First-principles data

| Crystal | Symmetry | System | Functional | Remark | Result |
|---|---|---|---|---|---|
| antipolar orthorhombic (Pbca) HfO2 with W on 12.5% of the cation sites and charge-compensating vacancies on 6.25% of the cation sites | - | fully relaxed, single Hf26W4O64 SQS | DFT-PBEsol | not checked against measurements | energy relative to the polar orthorhombic Pca2_1 phase -0.3 meV per formula unit |
| calcium-doped ZrO2 in the polar Pca2_1 phase, Ca on 3.12% of cation sites with compensating V_O on 1.56% of O sites | - | (001) epitaxial film, biaxial strain of +2%, alloy modelled by one Zr31CaO63 SQS, spatially uniform switching by oxygen transit through the metal planes, via Pbcm | r2SCAN+rVV10 | not checked against measurements | ferroelectric switching barrier 137.8 meV per formula unit; energy difference between the reversed and initial states at fixed dopant positions 0.0 meV per formula unit; c-axis spontaneous polarization, half the polarization change on switching 68.3 μC cm⁻² |
| tungsten disilicide | I4/mmm | point defect Pt_W, chemical potentials bounded by the elemental phases or spontaneous vacancy formation, competing compounds not considered | RPBE on r2SCAN geometries | not checked against measurements; may not be converged with the cell's size | defect formation energy of dissolved Pt, W-rich chemical potentials, bulk Pt reference 1.81 eV; defect formation energy of dissolved Pt, Si-rich chemical potentials, bulk Pt reference 0.90 eV |
| Ga vacancy with added 3 H near the interface of amorphous HfO2 on amorphous InGa3Zn2O8 | - | within non-crystalline InGa3Zn2O8, 3.0 Å from interface no. 1 | HISS | one site in one model; includes a wider rearrangement of the stack; the same calculation in HSE06 missed its lab check | E(+3/0) − EV, with EV of amorphous InGa3Zn2O8 2.11 eV |
| the gas-phase ligand exchange Ni(tmeda)Cl2 + SiH2Cl2 → NiH(tmeda)Cl + SiHCl3 | - | tmeda: tetramethylethylenediamine | ωB97M-V//ωB97X-D3(BJ) | - | Eckart tunneling coefficient of the highest-lying transition state at 100 °C 1; Eckart tunneling coefficient of the highest-lying transition state at 200 °C 1; Eckart tunneling coefficient of the highest-lying transition state at 300 °C 1; Eckart tunneling coefficient of the highest-lying transition state at 400 °C 1 |
| Al(CH3CH(CH2)CH3)2F on Al-terminated Al3Ti(110) | - | - | rev-vdW-DF2 | this method missed its lab check on binding energies; some starts fell apart, so it may be short-lived | harmonic Gibbs free energy of adsorption at 10 Pa and 200 °C -0.13 eV; harmonic Gibbs free energy of adsorption at 10 Pa and 300 °C 0.17 eV; harmonic Gibbs free energy of adsorption at 10 Pa and 400 °C 0.46 eV |
| amorphous InGaZnO4 with a low mass density of 5.53 g cm⁻³ | - | Zn atom (bonded to 4 O; 3.18 Å from the defect) at interstitial H (charge -1; as H on metal; nearest metals Ga at 1.5 Å, Ga at 2.5 Å, Ga at 2.6 Å, Zn at 3.2 Å and Ga at 3.4 Å) | LAK on r2SCAN geometries | such values missed their lab check; a learned potential made the glass; usually not the lowest form at this charge; includes a lasting rearrangement of the glass; the sign means little, as η is near 1 | C_Q (e²qQ/h) of ⁶⁷Zn -14.3 MHz |
| GaPdLi2 | F-43m | - | DFT-r2SCAN | not checked against measurements | ballistic-limit conductance per cross-sectional area, current crossing the (001) plane 0.935 ×10¹⁵ S/m²; ballistic-limit conductance per cross-sectional area, current crossing the (110) plane 0.887 ×10¹⁵ S/m²; ballistic-limit conductance per cross-sectional area, current crossing the (111) plane 0.903 ×10¹⁵ S/m²; ballistic conductance per area, mean over all planes 0.907 ×10¹⁵ S/m² |
| H3PO4-assisted hydrolysis of the Si–N bond of Si(OH)-NH at a corner of the Si4(NH)6 cage (silicon nitride cluster model, other corners H-terminated) in aqueous solution | - | microsolvated by 3 extra waters, 1 mol/L etchant, associative route | ωB97M-V/SMD//B3LYP-D4 | this method missed its lab check; ωB97M-V's Si-N barriers are far below those from measured etch rates | contribution of the gas-phase electronic energy to Δ‡G at T = 25 °C 62.3 kJ/mol; continuum solvation term of the activation Gibbs energy ΔG‡ at 25 °C -11.8 kJ/mol; vibrational zero-point term in the activation Gibbs energy at T = 25 °C -1.4 kJ/mol; thermal enthalpy contribution to ΔG‡ at 25 °C -2.2 kJ/mol; entropic contribution (−TΔS‡) to the Gibbs free energy of activation at 25 °C 5.4 kJ/mol |
| Ta at the [1-10]-tilt Σ11 (113) symmetric grain boundary in fcc Rh | - | substitutional (Rh replaced), solute loading 1.19 atoms per nm² | r2SCAN + Landauer transport | this method missed its lab check on pure metals' clean boundaries; the solute hardly binds there; the solute's site lies off the boundary plane; may not be converged | solute contribution to the specific grain boundary resistance 0.046 fΩ m²; specific resistance 0.240 fΩ m²; mean electron reflectance 36.2 %; areal Landauer conductance 1.508 ×10¹⁵ S/m² |
| amorphous indium gallium oxide (In:Ga = 3:1 in atomic ratio) with interstitial hydrogen | - | 180-atom model no. 4 | HSE06 + transition-state theory with r2SCAN prefactors | a learned potential made the glass; the activation energy is too high, to judge by measurements | log10 of the defect diffusivity in cm²/s, charge +1, 100 °C -15.2; log10 of the defect diffusivity in cm²/s, charge +1, 200 °C -12.5; log10 of the defect diffusivity in cm²/s, charge +1, 300 °C -10.7; log10 of the defect diffusivity in cm²/s, charge +1, 400 °C -9.4 |
| gas-phase ligand-exchange reaction Pt(CH2CHCH2)2 + Al(CH3)3 → Pt(CH2CHCH2)(CH3) + Al(CH2CHCH2)(CH3)2 | - | - | transition-state theory with Eckart tunneling on r2SCAN-D4//ωB97X-D3(BJ) | not checked against measurements; in ωB97M-V at 300 °C it's limited by the products' separation, so only an upper bound | base-10 logarithm of the limiting high-pressure rate constant k∞ in cm³ molecule⁻¹ s⁻¹ at 100 °C -23.0; base-10 logarithm of the limiting high-pressure rate constant k∞ in cm³ molecule⁻¹ s⁻¹ at 200 °C -19.7; base-10 logarithm of the limiting high-pressure rate constant k∞ in cm³ molecule⁻¹ s⁻¹ at 300 °C -17.8; base-10 logarithm of the limiting high-pressure rate constant k∞ in cm³ molecule⁻¹ s⁻¹ at 400 °C -17.1 |
| gaseous Ru(dmae)2⁺ | - | doublet, cation of: bis(2-dimethylaminoethoxo)ruthenium | PBE0-D3(BJ)//ωB97X-D3(BJ) | a ground state's spin is unsure | quartet–doublet electronic energy gap (EQ − ED) -0.04 eV |
| antipolar orthorhombic Pbca HfO2 with an uncompensated oxygen-vacancy concentration of 1.56% of O sites | - | Hf32O63 supercell, zero stress | DFT-r2SCAN | not checked against measurements | calculated bandgap (counting any defect levels) 2.1 eV |
| pseudomorphic Cu on bare TiN(111), ending in Ti | - | 2 monolayers | r2SCAN+rVV10 | the slab's magnetism may be an artefact | vacuum level relative to the Fermi level 4.48 eV; shortest adlayer–Ti(substrate) interatomic distance, first adlayer 2.65 Å; first-layer Bader charge per atom -0.53 e; surface-layer spin moment per atom, magnitude, from Hirshfeld analysis 0.00 μB; d-band center of the topmost atomic layer (EF = 0) -1.97 eV |
| aluminum nitride | - | Vac_Al–Be_Al pair, net spin moment: 0 μB for charge 0, 1 μB for charge -1 | DFT-HSE06 | the spin is unsure; may be a broken-symmetry spin state | offset ΔQ of the potential energy curve minima for charge states 0 and -1 1.24 amu^½ Å; maximum atomic displacement between charge states 0 and -1 0.15 Å |